Simulation summary

## Al<sub>3</sub>Ti<sub>8</sub> [No. 12]
TM results
mean density of states in a window of roughly ±0.4 eV centred on E<sub>F</sub>: 1.064 states/eV per atom

## La4Ni3O8 [I4/mmm]
DFT-LDA results
mean density of states in a window of roughly ±0.4 eV centred on E<sub>F</sub>: 0.441 states/eV per atom

## Pd<sub>2</sub>Ta<sub>3</sub> [No. 139], substitutional gold impurity at the palladium site (Au<sub>Pd</sub>), 25% Au doping
HISS results
mean density of states in a window of roughly ±0.4 eV centred on E<sub>F</sub>: 0.504 states/eV per atom

## C<sub>3</sub>N<sub>3</sub>Ti<sub>5</sub>V [No. 6], substitutional chlorine impurity at the nitrogen site (Cl<sub>N</sub>) (next to 5 Ti and 1 V), 1 of 6 replaced
GGA-PBEsol results
mean density of states in a window of roughly ±0.4 eV centred on E<sub>F</sub>: 0.361 states/eV per atom